First-principles data

Task: estimate the r2SCAN molecular dynamics result for the recoil ejection of HfCl3 from the surface of chlorinated monoclinic HfO2(-111), with 2.3 terminal Cl and 6.9 bridging Cl per nm² (kick along the outward normal to the group HfCl3 as a whole with ligands that it shared with its neighbours, which has 4 Hf-O and 5 Cl-Hf bonds to the surface and whose Hf lies 2.16 Å below the highest atom, 1.31 nm² cell at 0 K) (remark: not checked against measurements; may be off, as the trajectory didn't conserve energy well).
Answer: outward E$_{kin}$ of HfCl$_{3}$ after escape (estimate for 17.21 eV recoil) 0.70 eV